According to r2SCAN, an O atom (bonded to 1 In and 2 Ga; to 2 Ga and 1 Zn without the defect; 2.51 Å from the defect) at an O vacancy (charge 0; the missing O was bonded to 1 In, 1 Ga and 1 Zn; nearest metals Zn at 1.7 Å, Ga at 1.7 Å, In at 2.5 Å, Ga at 2.6 Å and In at 2.9 Å) in amorphous InGaZnO4 (remark: such values missed their lab check; a learned potential made the glass; includes a lasting rearrangement of the glass) has a ¹⁷O quadrupolar coupling constant C_Q of 4.79 MHz and a quadrupole asymmetry parameter η of 0.45. At the LAK on r²SCAN geometries level, an O atom (bonded to 1 In and 2 Ga; 2.43 Å from the defect) at interstitial H (charge -1; as a hydroxyl; nearest metals Ga at 2.3 Å, Ga at 2.5 Å, In at 2.7 Å, Ga at 2.9 Å and In at 3.1 Å) in a-In-Ga-O (cation ratio In:Ga = 1:2) (remark: such values missed their lab check; a learned potential made the glass; metals trap two of the electrons, and in HSE06 such forms are almost never as stable as charge +1) shows a ¹⁷O quadrupolar coupling constant C_Q of 4.42 MHz. According to r2SCAN, an O atom (bonded to 3 In; to 4 In without the defect; 2.20 Å from the defect) at an O vacancy (charge 0; the missing O was bonded to 3 In and 1 Zn; nearest metals Zn at 1.6 Å, In at 1.9 Å, In at 2.5 Å, In at 2.9 Å and In at 3.1 Å) in amorphous indium gallium zinc oxide with an atomic ratio of In:Ga:Zn = 3:1:2 (remark: such values missed their lab check; a learned potential made the glass; it may ionize in a larger cell) has a ¹⁷O quadrupolar coupling constant C_Q of 4.51 MHz and a quadrupole asymmetry parameter η of 0.77. At the r2SCAN level, an O atom (bonded to 4 In; 3.26 Å from the defect) at interstitial H (charge +1; as a hydroxyl; nearest metals In at 2.5 Å, In at 2.5 Å, In at 2.6 Å, In at 2.7 Å and In at 2.8 Å) in amorphous In2O3 (remark: such values missed their lab check; a learned potential made the glass) shows a ¹⁷O quadrupolar coupling constant C_Q of 2.04 MHz and a quadrupole asymmetry parameter η of 0.37. At the r²SCAN with semicore states level, an O atom (bonded to 2 Ga and 1 Zn at 1.79 to 2.13 Å) in amorphous Ga-Zn oxide (Ga:Zn = 5:1) (defect-free, quenched sample 2) (remark: such values missed their lab check; a learned potential made the glass) shows a ¹⁷O quadrupolar coupling constant C_Q of -5.05 MHz. At the HSE06 on r²SCAN geometries level, an O atom (bonded to 2 In and 1 Ga; 2.69 Å from the defect) at interstitial H (charge -1; as H on metal; nearest metals Ga at 1.5 Å, In at 1.9 Å, In at 3.1 Å, Ga at 3.2 Å and Ga at 3.2 Å) in a-In-Ga-O (cation ratio In:Ga = 1:1) (remark: such values missed their lab check; a learned potential made the glass; usually not the lowest form at this charge) shows a ¹⁷O quadrupolar coupling constant C_Q of 5.62 MHz. According to r2SCAN, an O atom (bonded to 2 In and 1 Zn; 3.25 Å from the defect) at an O vacancy (charge 0; the missing O was bonded to 2 In and 1 Zn; nearest metals In at 1.7 Å, Zn at 2.0 Å, In at 2.2 Å, In at 3.1 Å and Zn at 3.8 Å) in a-In-Zn-O (cation ratio In:Zn = 1:1) (remark: such values missed their lab check; a learned potential made the glass) has a ¹⁷O quadrupolar coupling constant C_Q of 2.65 MHz and a quadrupole asymmetry parameter η of 0.26. At the HSE06 on r²SCAN geometries level, an O atom (bonded to 1 In, 1 Ga and 1 Zn; 3.54 Å from the defect) at interstitial H (charge -1; as H on metal; nearest metals Zn at 1.7 Å, In at 1.8 Å, In at 2.4 Å, In at 3.1 Å and Zn at 3.6 Å) in amorphous indium gallium zinc oxide with an atomic ratio of In:Ga:Zn = 2:1:2 (remark: such values missed their lab check; a learned potential made the glass; usually not the lowest form at this charge) shows a ¹⁷O quadrupolar coupling constant C_Q of 5.50 MHz. At the HSE06 on r²SCAN geometries level, an O atom (bonded to 1 In, 2 Ga and 1 Zn; 2.79 Å from the defect) at an O vacancy holding one H (charge +1; as H on metal; the missing O was bonded to 2 In and 1 Ga; nearest metals In at 2.1 Å, In at 2.4 Å, Zn at 2.6 Å, Ga at 2.7 Å and Zn at 3.1 Å) in amorphous indium gallium zinc oxide with an atomic ratio of In:Ga:Zn = 2:1:1 (remark: such values missed their lab check; a learned potential made the glass) shows a ¹⁷O quadrupolar coupling constant C_Q of 3.16 MHz. According to r2SCAN, an O atom (bonded to 1 In and 2 Ga; 2.97 Å from the defect) at an O vacancy holding two H (charge +2; as one H on metal and a hydroxyl; the missing O was bonded to 2 In, 1 Ga and 1 Zn; nearest metals Ga at 1.7 Å, In at 2.2 Å, Zn at 2.6 Å, In at 2.7 Å and Ga at 3.7 Å) in amorphous indium gallium zinc oxide with an atomic ratio of In:Ga:Zn = 1:3:2 (remark: such values missed their lab check; a learned potential made the glass) has a ¹⁷O quadrupolar coupling constant C_Q of 4.06 MHz and a quadrupole asymmetry parameter η of 0.14. According to LAK on r²SCAN geometries, an O atom (bonded to 4 Zn at 1.89 to 2.03 Å) (the higher in coupling of 2 such) in amorphous In-Ga-Zn oxide (In:Ga:Zn = 5:1:6) (defect-free, quenched sample 2) (remark: such values missed their lab check; a learned potential made the glass) has a ¹⁷O quadrupolar coupling constant C_Q of 2.09 MHz.